| Crystal | System | Method | Remark | Result |
|---|---|---|---|---|
| neutral Ni atom interacting with a neutral Tc atom in vacuum | spin-polarized (unrestricted), lowest state found | scalar-relativistic CCSD(T) | unlike r2SCAN's | net number of unpaired spins (0.6 Å apart) 1 |
| neutral Sr atom interacting with a neutral Ru atom in vacuum | spin-polarized (unrestricted), lowest state found | scalar-relativistic r2SCAN | the basis may hold a barely bound electron too tightly; spin-contaminated, so the true ground state's may differ | net number of unpaired spins (0.4 Å apart) 0.00 |
| an isolated pair of neutral Fe and Sn atoms | lowest electronic state found, spin-unrestricted | scalar-relativistic MP2 | less sure, as one determinant describes the pair poorly; unlike r2SCAN's | net number of unpaired spins (1.2 Å apart) 2; net number of unpaired spins (1.5 Å apart) 4; net number of unpaired spins (1.8 Å apart) 6 |
| neutral Ag atom interacting with a neutral In atom in vacuum | spin-polarized (unrestricted), lowest state found | scalar-relativistic r2SCAN | - | net number of unpaired spins (0.9 Å apart) 2; net number of unpaired spins (1 Å apart) 2; net number of unpaired spins (1.1 Å apart) 2; net number of unpaired spins (1.2 Å apart) 2; net number of unpaired spins (1.3 Å apart) 2; net number of unpaired spins (1.4 Å apart) 2 |
| neutral Ga atom interacting with a neutral As atom in vacuum | spin-polarized (unrestricted), lowest state found | scalar-relativistic r2SCAN | - | net number of unpaired spins (0.6 Å apart) 0.00; net number of unpaired spins (0.7 Å apart) 2; net number of unpaired spins (0.8 Å apart) 0.00; net number of unpaired spins (0.9 Å apart) 0.00; net number of unpaired spins (1 Å apart) 0.00; net number of unpaired spins (1.1 Å apart) 0.00 |
| neutral Na atom interacting with a neutral Si atom in vacuum | spin-polarized (unrestricted), lowest state found | scalar-relativistic r2SCAN | - | net number of unpaired spins (0.35 Å apart) 1; net number of unpaired spins (0.4 Å apart) 1; net number of unpaired spins (0.45 Å apart) 1; net number of unpaired spins (0.5 Å apart) 1; net number of unpaired spins (0.6 Å apart) 1; net number of unpaired spins (0.7 Å apart) 1 |
| an isolated pair of neutral Al and Sn atoms | lowest electronic state found, spin-unrestricted | scalar-relativistic r2SCAN | - | net number of unpaired spins (1.2 Å apart) 1; net number of unpaired spins (1.3 Å apart) 1; net number of unpaired spins (1.4 Å apart) 1; net number of unpaired spins (1.5 Å apart) 1; net number of unpaired spins (1.6 Å apart) 1; net number of unpaired spins (1.8 Å apart) 1 |
| neutral V atom interacting with a neutral Mn atom in vacuum | spin-polarized (unrestricted), lowest state found | scalar-relativistic r2SCAN | - | net number of unpaired spins (1.1 Å apart) 0.00; net number of unpaired spins (1.2 Å apart) 0.00; net number of unpaired spins (1.3 Å apart) 0.00; net number of unpaired spins (1.4 Å apart) 0.00 |
| neutral Ar atom interacting with a neutral Re atom in vacuum | spin-polarized (unrestricted), lowest state found | scalar-relativistic r2SCAN | - | net number of unpaired spins (3.5 Å apart) 5 |
| neutral Mg atom interacting with a neutral As atom in vacuum | spin-polarized (unrestricted), lowest state found | scalar-relativistic LDA | unlike r2SCAN's | net number of unpaired spins (2.4 Å apart) 1 |
| neutral Rb atom interacting with a neutral Xe atom in vacuum | spin-polarized (unrestricted), lowest state found | scalar-relativistic r2SCAN | spin-contaminated, so the true ground state's may differ | net number of unpaired spins (1.5 Å apart) 1 |
| an isolated pair of neutral O and Sn atoms | lowest electronic state found, spin-unrestricted | scalar-relativistic r2SCAN | - | net number of unpaired spins (1.1 Å apart) 0.00; net number of unpaired spins (1.2 Å apart) 0.00; net number of unpaired spins (1.3 Å apart) 0.00; net number of unpaired spins (1.4 Å apart) 0.00; net number of unpaired spins (1.5 Å apart) 0.00; net number of unpaired spins (1.6 Å apart) 0.00 |
| an isolated pair of neutral Ca and Ge atoms | lowest electronic state found, spin-unrestricted | scalar-relativistic r2SCAN | - | net number of unpaired spins (2 Å apart) 2 |
| an isolated pair of neutral Ne and Re atoms | lowest electronic state found, spin-unrestricted | scalar-relativistic r2SCAN | - | net number of unpaired spins (0.25 Å apart) 1; net number of unpaired spins (0.3 Å apart) 3; net number of unpaired spins (0.35 Å apart) 3; net number of unpaired spins (0.4 Å apart) 3; net number of unpaired spins (0.45 Å apart) 3; net number of unpaired spins (0.5 Å apart) 3 |
| neutral Cl atom interacting with a neutral Re atom in vacuum | spin-polarized (unrestricted), lowest state found | scalar-relativistic LDA | unlike r2SCAN's | net number of unpaired spins (1.4 Å apart) 0.00; net number of unpaired spins (1.5 Å apart) 2 |
| neutral Mo atom interacting with a neutral Bi atom in vacuum | spin-polarized (unrestricted), lowest state found | scalar-relativistic r2SCAN | - | net number of unpaired spins (0.4 Å apart) 1; net number of unpaired spins (0.45 Å apart) 3; net number of unpaired spins (0.6 Å apart) 1; net number of unpaired spins (0.7 Å apart) 1; net number of unpaired spins (0.8 Å apart) 1; net number of unpaired spins (0.9 Å apart) 1 |
| an isolated pair of neutral K and Bi atoms | lowest electronic state found, spin-unrestricted | scalar-relativistic r2SCAN | - | net number of unpaired spins (2.2 Å apart) 0.00; net number of unpaired spins (2.4 Å apart) 2; net number of unpaired spins (2.6 Å apart) 2; net number of unpaired spins (2.8 Å apart) 2; net number of unpaired spins (3 Å apart) 2 |
| neutral Na atom interacting with a neutral Kr atom in vacuum | spin-polarized (unrestricted), lowest state found | scalar-relativistic ωB97M-V | unlike r2SCAN's | net number of unpaired spins (0.3 Å apart) 1 |
| neutral Zr atom interacting with a neutral Ta atom in vacuum | spin-polarized (unrestricted), lowest state found | scalar-relativistic r2SCAN | - | net number of unpaired spins (0.8 Å apart) 1; net number of unpaired spins (0.9 Å apart) 1; net number of unpaired spins (1 Å apart) 1; net number of unpaired spins (1.1 Å apart) 1; net number of unpaired spins (1.2 Å apart) 1; net number of unpaired spins (1.3 Å apart) 1 |
| neutral Li atom interacting with a neutral Tc atom in vacuum | spin-polarized (unrestricted), lowest state found | scalar-relativistic r2SCAN | - | net number of unpaired spins (0.35 Å apart) 2; net number of unpaired spins (0.4 Å apart) 2; net number of unpaired spins (0.45 Å apart) 2; net number of unpaired spins (0.5 Å apart) 2; net number of unpaired spins (0.6 Å apart) 2; net number of unpaired spins (0.7 Å apart) 2 |
| an isolated pair of neutral Ne and Na atoms | lowest electronic state found, spin-unrestricted | scalar-relativistic r2SCAN | - | net number of unpaired spins (0.1 Å apart) 3; net number of unpaired spins (0.125 Å apart) 1; net number of unpaired spins (0.15 Å apart) 1; net number of unpaired spins (0.2 Å apart) 1; net number of unpaired spins (0.25 Å apart) 3; net number of unpaired spins (0.3 Å apart) 3 |
| neutral Te atom interacting with a neutral Pt atom in vacuum | spin-polarized (unrestricted), lowest state found | scalar-relativistic LDA | unlike r2SCAN's | net number of unpaired spins (0.4 Å apart) 0.00 |
| neutral Ni atom interacting with a neutral As atom in vacuum | spin-polarized (unrestricted), lowest state found | scalar-relativistic r2SCAN | - | net number of unpaired spins (0.25 Å apart) 1; net number of unpaired spins (0.3 Å apart) 1; net number of unpaired spins (0.35 Å apart) 3; net number of unpaired spins (0.4 Å apart) 3; net number of unpaired spins (0.45 Å apart) 3; net number of unpaired spins (0.5 Å apart) 3 |
| an isolated pair of neutral V and Cu atoms | lowest electronic state found, spin-unrestricted | scalar-relativistic r2SCAN | - | net number of unpaired spins (1.1 Å apart) 4; net number of unpaired spins (1.2 Å apart) 4; net number of unpaired spins (1.3 Å apart) 4; net number of unpaired spins (1.4 Å apart) 4; net number of unpaired spins (1.5 Å apart) 4; net number of unpaired spins (1.6 Å apart) 4 |
| neutral Al atom interacting with a neutral Ni atom in vacuum | spin-polarized (unrestricted), lowest state found | scalar-relativistic Hartree-Fock | unlike r2SCAN's | net number of unpaired spins (0.9 Å apart) 3; net number of unpaired spins (1 Å apart) 3; net number of unpaired spins (1.3 Å apart) 3; net number of unpaired spins (1.4 Å apart) 3; net number of unpaired spins (1.5 Å apart) 3; net number of unpaired spins (1.6 Å apart) 3 |
| neutral Ni atom interacting with a neutral Hf atom in vacuum | spin-polarized (unrestricted), lowest state found | scalar-relativistic PBE0 | unlike r2SCAN's | net number of unpaired spins (2 Å apart) 2 |
| neutral Al atom interacting with a neutral Hf atom in vacuum | spin-polarized (unrestricted), lowest state found | scalar-relativistic MP2 | unlike r2SCAN's | net number of unpaired spins (0.6 Å apart) 1; net number of unpaired spins (1.1 Å apart) 1 |
| neutral Li atom interacting with a neutral Ar atom in vacuum | spin-polarized (unrestricted), lowest state found | scalar-relativistic r2SCAN | - | net number of unpaired spins (1.2 Å apart) 1; net number of unpaired spins (1.3 Å apart) 1; net number of unpaired spins (1.4 Å apart) 1; net number of unpaired spins (1.5 Å apart) 1; net number of unpaired spins (1.6 Å apart) 1; net number of unpaired spins (1.8 Å apart) 1 |
| neutral Mo atom interacting with a neutral Ba atom in vacuum | spin-polarized (unrestricted), lowest state found | scalar-relativistic CCSD(T) | less sure, as one determinant describes the pair poorly; unlike r2SCAN's | net number of unpaired spins (2 Å apart) 2; net number of unpaired spins (2.2 Å apart) 2 |
| neutral Ta atom interacting with a neutral Ir atom in vacuum | spin-polarized (unrestricted), lowest state found | scalar-relativistic PBE0 | unlike r2SCAN's | net number of unpaired spins (0.45 Å apart) 0.00; net number of unpaired spins (1.6 Å apart) 2 |
| neutral Co atom interacting with a neutral Re atom in vacuum | spin-polarized (unrestricted), lowest state found | scalar-relativistic ωB97M-V | unlike r2SCAN's | net number of unpaired spins (1.5 Å apart) 2; net number of unpaired spins (1.8 Å apart) 6 |
| neutral Be atom interacting with a neutral Cr atom in vacuum | spin-polarized (unrestricted), lowest state found | scalar-relativistic PBE0 | unlike r2SCAN's | net number of unpaired spins (0.45 Å apart) 2; net number of unpaired spins (0.5 Å apart) 2; net number of unpaired spins (0.6 Å apart) 2; net number of unpaired spins (0.7 Å apart) 2; net number of unpaired spins (0.8 Å apart) 2; net number of unpaired spins (0.9 Å apart) 2 |